Computed values

| Compound | Space group | Functional | Mean on site force constant (Ba) [N/m] | Mean on site force constant (Y) [N/m] | Mean on site force constant (Fe) [N/m] | Mean on site force constant (O) [N/m] |
|---|---|---|---|---|---|---|
| Ba2YFeO6 | Fm-3m | r2SCAN+U | 106 | 237 | 418 | 152 |